RPBE gives Si dangling bond back-bonded to two Si and one O near the interface of the HfO2/SiO2/Si(001) stack (0.6 Å into the Si from interface 1, the upper (001) face of Si against SiO2, total charge 0, reaction: Si• + H2 → Si-H + H) (remark: one path at one site in one model; the released atom ends up bonded, not free; the same calculation in HSE06 missed its lab check) an energy of the initial state relative to the neutral dangling bond alone and H2 in the gas of 0.00 eV, an energy of the transition state relative to the neutral dangling bond alone and H2 in the gas of 1.18 eV, an energy of the final state relative to the neutral dangling bond alone and H2 in the gas of 0.60 eV and a reaction energy from separated reactants to separated products of 1.26 eV.

PBEsol ΔSCF on r2SCAN+rVV10 geometries predicts that a surface Ru atom (bonded to H and 9 Ru; level with the adsorbate-free surface's top heavy atom) beside reacted GaEt3 (split into C2H5Ga (on Ru) and 2 × C2H5 (on Ru)) on bare Ru(0001) surface (coverage = 0.99/nm2) (remark: its lab check passed, but had no case like this; other products may be lower) has a core-level Ru 3d5/2 binding energy (from the Fermi level, calibrated to one measured line) of 279.77 eV and a core-level Ru 3d5/2 binding-energy shift (relative to the substrate's own line) of -0.22 eV.

r2SCAN+rVV10 gives the reaction [C4H9S]* + MoOF4 → F* + [C4H9S]MoOF3* at a full inhibitor layer of butanethiol (bound by BuSH → C4H9S* + ½ H2; 5.6 per nm²) on clean (100) surface of TiN (1.78 nm² supercell) (remark: not checked against measurements; from a constrained structure, not a true saddle; the reference layer relaxed to a lower form; the top may be a constrained point on the way into the layer) a transition-state energy (relative to the separated reactants) of 0.47 eV.

RPBE-D3//r2SCAN+rVV10 gives SO2 adsorbed on the hydroxylated anatase TiO2 (001) surface (4.7 terminal OH nm⁻²) (molecular adsorbate, areal density 0.78 nm⁻²) (remark: not checked against measurements; the real surface's reconstruction is left out) an adsorption energy (negative if bound) of -0.40 eV.

r2SCAN on HSE06 geometries predicts that Li at the Ga position in wurtzite GaN (space group P63mc) (charge -1, spin 1/2, about C3v symmetry, nucleus: N with 3 Ga at 1.94 Å, with the most spin) (remark: in a test radical the isotropic part was over 25% off the all-electron value) has an isotropic ¹⁴N hyperfine coupling a of 50.2 MHz and an axial ¹⁴N hyperfine coupling b (A∥ = a + 2b) of 33.5 MHz.

harmonic transition-state theory on rev-vdW-DF2 gives the CH2CH* → CH2* + CH* reaction on silicon-terminated PtSi(011) (axes b < a < c) (remark: this method missed its lab check on barriers; the surface itself rearranges) a log10 of the backward rate constant in s⁻¹ (300 °C, per site at unit coverages) of 6.4.

HSE06 (relaxed in HSE06) gives a substitutional chlorine impurity (Cl_O) in amorphous In-Ga-Zn-O of composition In:Ga:Zn = 1:3:6 (mean over sites, Fermi level at the conduction band minimum, against ½Cl2 and ½O2) (remark: a learned potential made the glass; not checked against measurements) a formation energy (charge +1) of 1.89 eV.

r2SCAN + T-matrix gives Br at the O position in alpha-Al2O3 (space group R-3c) (defect charge of +1) (remark: not checked against measurements; the defect's scattering is probably a little low; a weak resonance can come from the cell's size) a resonant phonon-scattering frequency of 4.1 THz.

r2SCAN on r2SCAN+rVV10 geometries predicts that the reaction Si-OH + H2 → Si-H + H2O of one molecule with one Si-OH bond in SiO2 (amorphous, Si:OH = 6:1, model formula Si36O75H6) (3 typical bonds, averaged) (remark: the same calculation in r2SCAN+rVV10 missed its lab check on reaction energies; the glass is a bond-switching model) has a reaction energy (from the free gas and the empty glass, with the by-product removed to the gas, negative if favourable) of 1.12 eV.

ωB97M-V//r2SCAN+rVV10 gives the reaction Mo(cht)(CO)3 → Mo(cht)(CO)2* + CO (Mo(cht)(CO)3 = tricarbonyl(cycloheptatriene)molybdenum) at a full inhibitor layer of acetylacetone (enol) (bound by Hacac + NH2* → C5H7O2* + NH3; 3.4 per nm²), less one molecule per cell, on amorphous Si3N4 with 4.3 NH2 and 4.3 NH per nm² (1.16 nm² cell) (remark: not checked against measurements; from a constrained structure, not a true saddle; its edge-sharing tetrahedra may be unusually reactive; one patch of a glass that a learned potential made; the slab has a lower form) a transition-state energy (relative to the separated reactants) of 1.96 eV, an activation barrier (from the adsorbed state) of 2.82 eV and a shift of the transition-state energy by the inhibitor (inhibited less uninhibited surface, each at its best site) of 1.42 eV.

DFT-r2SCAN predicts that an O atom (bonded to 3 In; to 4 In without the defect; 3.60 Å from the defect) at an O vacancy (charge 0; the missing O was bonded to 3 In and 1 Zn; nearest metals In at 1.5 Å, In at 2.0 Å, Zn at 2.8 Å, In at 2.8 Å and In at 3.3 Å) in low-density amorphous InGaZnO4 (5.24 g/cm³) (remark: not checked against measurements; a learned potential made the glass; with the core hole its sign may differ) has an initial-state O 1s binding-energy shift (relative to its element's mean in the defect-free film) of -0.17 eV and an initial-state O 1s binding-energy shift (relative to the same atom without the defect) of -0.11 eV.

r2SCAN+rVV10 predicts that a loss peak (mostly the Ge-H stretch of GeH bonded to three Ge) in the infrared difference spectrum (after less before, reacting groups only, field normal to the surface, 20 cm-1 line width) of the step SiH3* → SiH* + H2(g) (at two bonded surface atoms (Ge-SiH3 and Ge-H)) on (110)-oriented germanium with hydrogen surface termination outside the reaction site (cell area 1.4 nm²) (remark: not checked against measurements; this method's intensities are noisy on Si and Ge, and weak ones by twofold or more; the product may have lower forms) has an infrared intensity lost (per cell, as that of one line of the same height) of 29 km/mol.

r2SCAN with a full core hole gives an O atom (neighbours Ga at 2.05 Å (which has 6 O), In at 2.13 Å (6 O), In at 2.15 Å (5 O), In at 2.19 Å (6 O)) in amorphous In-Ga-Zn oxide (In:Ga:Zn = 10:1:1) (defect-free, quenched sample 3, 1 eV broadening, energy scale calibrated to ZnO's measured peak) (remark: not checked against measurements; a learned potential made the glass) a peak cross-section of the O K-edge absorption (1st of 3 peaks) of 1.02 Mb, a peak cross-section of the O K-edge absorption (2nd of 3 peaks) of 0.77 Mb and a peak cross-section of the O K-edge absorption (3rd of 3 peaks) of 0.80 Mb.

HSE06-D3(BJ)//r2SCAN+rVV10 gives a neutral Ge atom on Si's site in H-covered 4H-SiC(11-20) (1.07 nm² cell) (remark: its k-points omit Γ, so the gap may be too wide) a computed gap of the thin slab with its surface states (with Ge in the top atomic layer) of 4.13 eV, a highest occupied level of the slab (with Ge in the top atomic layer, relative to vacuum) of -5.79 eV, a lowest unoccupied level of the slab (with Ge in the top atomic layer, relative to vacuum) of -1.65 eV, a computed gap of the thin slab with its surface states (with Ge in the second atomic layer) of 4.14 eV, a highest occupied level of the slab (with Ge in the second atomic layer, relative to vacuum) of -5.82 eV and a lowest unoccupied level of the slab (with Ge in the second atomic layer, relative to vacuum) of -1.68 eV.

HSE06 at r2SCAN's lattice predicts that N at the O position next to an interstitial H atom in rock-salt MgO (C3v-symmetric defect, net charge 0) has a bond length H-N (at the defect) of 1.009 Å and a distance H···O (to the nearest acceptor that the defect's H faces) of 2.223 Å.

r2SCAN + T-matrix and Boltzmann transport predicts that Si at the Hf position in monoclinic HfO2 (space group P21/c) (direction-averaged, q = -2, n_def = 1e20 cm⁻³, carrier-phonon scattering not included) (remark: this method missed its lab check on dopants that give free carriers; the host's anharmonic force constants fit less well than usual) has a lattice thermal conductivity at 300 K (with only the defect's mass change) of 12.2 W/(m K).